| Formula | Symmetry | System | measured | Method | Remark | Result |
|---|---|---|---|---|---|---|
| LiAgPbSnS2Se2 | P1 | - | - | DFT-HSE06 | doubtful: it includes the strain energy of another functional's geometry | energy of mixing from Li2PbSnS2Se2 and Ag2PbSnS2Se2 in the C2 structure 2.109 meV/atom |
| MnTe (manganese telluride) | Cmc2_1, No. 36 | +2.4% uniaxial strain along [100] | - | LDA (VWN) | - | net magnetic moment 0.00 μB/atom |
| intermetallic SrAu4Ag | F-43m, No. 216 | - | - | PET-MAD-S 1.6 (machine-learned potential) | - | shear modulus (Hill average) 23.77 GPa; Young's modulus (Hill average) 65.83 GPa; elastic constant C11 117.2 GPa; elastic constant C12 84.02 GPa; elastic constant C44 30.24 GPa; Poisson's ratio (Hill average) 0.385 |
| CdO (cadmium oxide) | R3m, No. 160 | - | CdO (Fm-3m): formation enthalpy -254.6 kJ/mol (298 K) | DFT-r2SCAN | - | formation energy -1.17 eV/atom |
| molybdenum germanide MoGe | P2_13, No. 198 | - | - | r²SCAN-L | - | density of states within about 0.2 eV of the Fermi level 0.756 states/eV per atom |
| intermetallic Nb4Ru | I4/m, No. 87 | - | - | DFT-HSE06 | - | formation energy -0.26 eV/atom |
| In2Al4P3As3 | P3m1, No. 156 | - | - | GFN1-xTB (tight binding) | - | lowest optical phonon at the zone centre (negative if imaginary) 18.70 cm⁻¹ |
| cobalt platinum silicide CoPtSi4 | P4/mmm, No. 123 | at 12 GPa | - | DFT-PBEsol | - | resistivity from phonons at 300 K (in the basal plane) 11.73 μΩ cm; resistivity from phonons at 300 K (along c) 15.50 μΩ cm; electron-phonon coupling constant λ 0.325; electrons' mean free path at 300 K 13.46 nm |